Computed values

Bi$_{3}$Te$_{4}$ (R$\bar{3}$m) was studied in r2SCAN+D4, where its formation energy per atom equals -0.19 eV per atom.
Within r2SCAN meta-GGA, Ta$_{4}$Co$_{8}$Ga$_{3}$Al (P4/mmm) is found to have a formation energy per atom of -0.40 eV per atom.
Within r2SCAN+rVV10, RbSn$_{2}$As$_{2}$ (C2/m) is found to have a formation energy per atom of -0.36 eV per atom.
Al3AsSe3 (Cmc21) was studied in r2SCAN+rVV10, where its formation energy per atom equals -0.87 eV per atom.
Within r2SCAN meta-GGA, Cr$_{4}$Nb$_{9}$S$_{16}$ (C2) is found to have a formation energy per atom of -1.16 eV per atom.
Lu3Bi13O24 (R3) was studied in r2SCAN meta-GGA, where its formation energy per atom equals -1.75 eV per atom.
K$_{5}$Pd$_{7}$Sc$_{5}$Te$_{19}$ (P3m1) was studied in DFT (PBEsol), where its formation energy per atom equals -0.82 eV per atom.
Sc$_{23}$RhTe$_{12}$S$_{24}$ (Pmm2) was studied in HSEsol, where its formation energy per atom equals -1.85 eV per atom.